First-principles data

(101) surface of α-cristobalite SiO2 with 4.9 Q³ silanols/nm², band of the bend of OH bonded to Hf and Si (the lower in wavenumber of 2 such; one mode per cell) at the reacting site before the step Hf-O-H* + TiCl4 → Hf-O-TiCl3* + HCl (earlier: HfCl4 binds at O-H and loses Cl as HCl, then H2O replaces the grafted group's Cl with OH, releasing HCl (three times)), cell area 1.6 nm² by r²SCAN+rVV10 (remark: less sure, as it couples to atoms that were held) -> share of the named motion in the band 62 %
hydroxylated m-HfO2(-111) with 2.3 terminal and 2.3 bridging OH groups per nm², band of the bend of OH bonded to Hf (one mode per cell) at the reacting site before the step O-H* + Ru(EtCp)(dmpd) → O-Ru(EtCp)* + Hdmpd (dmpd = 2,4-dimethylpentadienyl), cell area 1.3 nm² by r²SCAN+rVV10 -> share of the named motion in the band 78 %
bare Rh(111) surface, band of the scissor of CH2 bonded to C and two Rh (mixed with the antisymmetric deformation of CH3 bonded to C; one mode per cell) at the reacting site before the step Et* + H* → C2H6 (earlier: C2H6 dissociates at a bond to H), cell area 1.0 nm² by r²SCAN+rVV10 -> share of the named motion in the band 46 %
AlN(10-10), with one OH on each top Al and one H on each top N, band of the bend of NH bonded to three Al (the 3rd highest in wavenumber of 3 such; 2 modes per cell) at the reacting site after the step O-H* + MoO2Cl2 → O-MoO2Cl* + HCl, 0.9 nm² cell by r²SCAN+rVV10 (remark: the product may have lower forms) -> share of the named motion in the band 54 %
bare Ir(111) surface, band of the skeletal bend at CH bonded to two C and Ru (the lower in wavenumber of 2 such; 3 modes per cell) at the reacting site after the step Ru(EtCp)2 → C14H17Ru* + H* (Ru(EtCp)2 dissociates at a C-H bond of an ethyl's CH3), cell area 1.0 nm² by r²SCAN+rVV10 (remark: the product may have lower forms) -> share of the named motion in the band 37 %
otherwise H-saturated Si(110) surface, band of the rock of CH3 bonded to Ga (mixed with the bend of SiH bonded to three Si; the 3rd highest in wavenumber of 3 such; one mode per cell) at the reacting site after the step Ga(CH3)3(g) → Ga(CH3)2* + CH3* (at two bonded surface atoms (bare Si and bare Si)), cell area 1.3 nm² by r²SCAN+rVV10 (remark: the product may have lower forms) -> share of the named motion in the band 55 %
a-Si3N4 surface model with NH2 and NH terminations (areal densities of 4.3 and 4.3 nm⁻², respectively), band of the antisymmetric Si-N stretch of NH bonded to two Si (one mode per cell), cell area 1.2 nm² by r²SCAN+rVV10 (remark: one small patch, and a learned potential made the glass) -> share of the named motion in the band 75 %
zinc-blende ZnS(110) with 1 ML of H2S (one per surface Zn), one-third dissociated into SH and H, band of the rock of SH2 bonded to Zn (mixed with the wag of SH2 bonded to Zn; 2 modes per cell) at the reacting site after the step S-H* + SiMe3(NMe2) → S-SiMe3* + HNMe2, cell area 1.2 nm² by r²SCAN+rVV10 (remark: the product may have lower forms) -> share of the named motion in the band 63 %